Computed values

r2SCAN+rVV10 run on PS2Zr2 (R-3m, #166), (0001) surface, S-terminated, with Zr beneath finished: surface formation energy = 0.17 J m-2
r²SCAN run on B6Fe5 (Cmmm, #65), (131) surface, B-terminated, with Fe2B2 beneath finished: average surface stress (f_xx + f_yy)/2 (positive in tension) = 3.8 N/m
r2SCAN with HSE06 band edges run on ordered In0.5Al0.5P (I-42d, #122), interstitial Al (remark: further charges may be stable) finished: N_unpaired (q = +3) = 0.00, N_unpaired (q = +2) = 1, N_unpaired (q = +1) = 0.00
HSE run on GaInO4Zn (P2/m, #10), defect pair of an In-site vacancy and a Si-on-Ga substitution, alloy in an ordered configuration (remark: Si_Ga–v_In(0) can rearrange into a lower defect; Si_Ga–v_In can rearrange into a lower defect) finished: metastable transition level ε(0/1−) measured from the VBM = 0.96 eV, metastable transition level ε(0/1−) measured down from the CBM = 2.02 eV